## GdSc₄ [I4/mmm, #139]
r²SCAN results
E_f: 0.08 eV per atom

## AlVO4 [F-43m]
r²SCAN results
E_f: -2.86 eV per atom

## NbWCN [Amm2]
PBEsol results
E_f: -0.69 eV per atom

## Y3RuZn2 [P4/mmm]
r2SCAN+rVV10 results
E_f: -0.41 eV per atom

## Ag2SiSe2Te [Cmc21]
r²SCAN results
E_f: -0.25 eV per atom

## TaRh [Pnma, #62]
r²SCAN results
E_f: -0.47 eV per atom

## Pb₂SnBr₆ [R3̄m, #166]
rev-vdW-DF2 results
E_f: -1.10 eV per atom

## TaRu5Si4 [P4/mmm]
PBEsol results
E_f: -0.66 eV per atom

## CoBiS₄ [C2/m, #12]
r2SCAN+rVV10 results
E_f: -0.27 eV per atom

## CaAg₂AlS₄ [I4̄2m, #121]
r²SCAN results
E_f: -1.05 eV per atom

## Li₂IrSb [F4̄3m, #216]
PBEsol results
E_f: -0.42 eV per atom

## Ba₂Sn₃PbO₆ [P1, #1]
PBEsol results
E_f: -1.82 eV per atom